Calculated properties

When tetragonal OsLa5Se4 in I4/m, no. 87 is calculated with PET-OMat-S (machine-learned potential), the bulk modulus is 59 GPa.

When triclinic C6H4ClNO2 in P-1, no. 2 (pressure: 1.5 GPa) is calculated with r2SCAN+D3(BJ)-ATM, the theoretical smallest direct gap is 3.636 eV.

When monoclinic Al7Co2Mn2 in C2/m, no. 12 is calculated with BEEF-vdW (remark: doubtful), the energy of formation is -0.34 eV per atom.

When orthorhombic ordered Ga0.5Al0.5P0.5As0.5 in Pmm2, no. 25 is calculated with DFT-PBEsol, the lattice constant a is 3.932 Å, the lattice constant b is 3.934 Å, the lattice constant c is 5.556 Å, the density is 3.914 g/cm³, the mean distance to the nearest neighbour is 2.393 Å and the shortest distance from Ga to its first shell of neighbours is 2.380 Å.

We ran DFT (LDA) on tetragonal SnZnTi6 in P4/mmm, no. 123 (-1% uniaxial strain parallel to [001]) and found that its density of states within about 0.4 eV of the Fermi level is 1.363 states/eV per atom.

We ran DFT-PBEsol on tetragonal NaKSe in P4/nmm, no. 129 and found that its bulk modulus is 22 GPa.

We ran DFT-PBEsol on tetragonal scandium orthoniobate in I41/amd, no. 141 and found that its hole mass (harmonic mean over directions) is 1.355 m_e.

We ran PET-OMat-S (machine-learned potential) on orthorhombic BiCu3 in Pmmn, no. 59 and found that its energy of formation is 0.14 eV per atom.

When cubic RhMn in Pm-3m, no. 221 is calculated with DFT-r2SCAN, the net moment is 2.07 μB per atom.

When rhombohedral MnTi3S6 in R-3, no. 148 is calculated with MACE-MPA-0 (machine-learned potential), the energy of formation is -1.26 eV per atom.

When ZrGa12 in Fm-3m is calculated with DFT-HSE06, the Poisson's ratio (Hill average) is 0.390.

When monoclinic ordered AlSe0.25S0.75 in Cm, no. 8 is calculated with PET-MAD-S 1.6+D3(BJ) (machine-learned potential), the shear modulus (Hill average) is 18.91 GPa, the Young's modulus (Hill average) is 47.97 GPa and the Poisson's ratio (Hill average) is 0.269.

We ran rev-vdW-DF2 on Mg2Al2Se5 in P-3m1 and found that its mean electron mass is 0.17 electron masses.

When trigonal ZrAs2O6F2 in P-3m1, no. 164 (+2.4% uniaxial strain parallel to [0001]) is calculated with SevenNet-0+D3(BJ) (machine-learned potential), the volume is 16.0 Å³ per atom.

We ran DFT-PBEsol on trigonal CdCuNaS2 in P3m1, no. 156 (pressure: 1.5 GPa) and found that its volume is 19.0 Å³ per atom.

We ran DFT (LDA) on monoclinic SnSi4Ge4C in Cm, no. 8 ((100) biaxial strain, ε = +2.25%) and found that its volume is 19.8 Å³ per atom.